Simulation summary

gaseous Ru(NMe2)⁺, quintet, cation of: (dimethylamido)ruthenium by ωB97X-D3(BJ) (remark: a ground state's spin is unsure) → Hirshfeld charge on Ru 0.75 e, Hirshfeld charge on the NMe2 ligand 0.25 e, spin population (Hirshfeld) of the ruthenium atom 3.20, Hirshfeld spin on the dimethylamide ligand 0.80
α-quartz SiO2, arsenic–vacancy complex (As_Si–V_O), charge 0, spin 1/2, about C1 symmetry, nucleus: O with 1 Si at 1.62 Å and 1 As at 1.78 Å, 3.91 Å from the atom with the most spin by HSE06 → isotropic part of the ¹⁷O hyperfine tensor -15.1 MHz, ¹⁷O axial hyperfine parameter b with A∥ = a + 2b -3.20 MHz, ¹⁷O C_Q -6.93 MHz, quadrupolar asymmetry parameter η_Q 0.32, local spin population from Voronoi analysis 0.013 electrons, s-projected spin magnetization within the atom's PAW sphere 0.002 electrons
gas-phase reaction Si2H6 → SiH2(SiH3) + H by PBE0-D3(BJ) → bond-breaking enthalpy at 298 K 353.7 kJ/mol, entropy of reaction at 298 K and 1 bar 133 J/(mol K)
electron-attachment-induced fragmentation of vapor-phase NbBr3 into NbBr2⁻ and neutral Br by PBE0-D3(BJ)//ωB97X-D3(BJ) (remark: not checked against measurements; a ground state's spin is unsure) → thermochemical threshold E_th(0 K) 1.99 eV
Ti_Ir defect 2.3 Å beneath the Al/Ir-terminated (110) surface of IrAl by RPBE on rescaled rev-vdW-DF2 geometries (remark: the same calculation in rev-vdW-DF2 missed its lab check on pure metals) → Ti_Ir defect formation energy with chemical potentials from solid Ti and solid Ir 0.51 eV, seg. energy (ref. like site at depth 4.4 Å, negative favors this site) -1.02 eV
polar orthorhombic (Pca21) Hf0.5Zr0.5O2 with Y on 6.25% of the cation sites and Ta on 6.25% of the cation sites, stress-free, one quasi-random Hf14Zr14Y2Ta2O64 cell by r2SCAN+rVV10 → density ρ 8.232 g/cm3, effective frequency of the polar lattice vibrations 304 cm^-1
Br atom loss from gas-phase PO2Br⁻ to give PO2⁻ by ωB97M-V//ωB97X-D3(BJ) (remark: not checked against measurements) → D(0 K) 1.57 eV
a-In–Ga–Zn–O with cation ratio In:Ga:Zn = 3:2:1, Zn atom (bonded to 4 O; 2.67 Å from the defect) at interstitial H (charge -1; as H on metal; nearest metals In at 1.9 Å, In at 1.9 Å, Zn at 2.7 Å, In at 3.2 Å and In at 3.3 Å) by HSE06 on r2SCAN geometries (remark: such values missed their lab check; a learned potential made the glass; usually not the lowest form at this charge) → QCC C_Q for Zn-67 22.3 MHz